First-principles data

With HSE06, we obtain for a •N≡Ga3 dangling bond with an added F, near the interface of Si3N4 on polar-face GaN (Si3N4/GaN interface 2, nitrogen-polar (000-1) orientation of the GaN, 1.1 Å into the GaN) (remark: one site in one model; the site was built around H, so may be tight; a lower structure may be missing; a nearby site is lower; a lower state of another sort isn't counted; not checked against measurements) a binding energy (positive if bound) relative to interstitial F 4.9 Å into the GaN (Fermi level at the VBM of GaN) of 1.70 eV.